* gaseous MnCl⁻, anion of: manganese monochloride: ωB97M-V//ωB97X-D3(BJ) spin multiplicity of the ground state 6
* gaseous FeI(CO), name: carbonyliodoiron: ωB97M-V//ωB97X-D3(BJ) spin multiplicity of the ground state 4
* gaseous Ti(NMe2)(OH), name: (dimethylamido)(hydroxo)titanium: ωB97M-V//ωB97X-D3(BJ) spin multiplicity of the ground state 3
* gaseous As(OH)2⁻, anion of: dihydroxoarsenic: ωB97M-V//ωB97X-D3(BJ) spin multiplicity of the ground state 1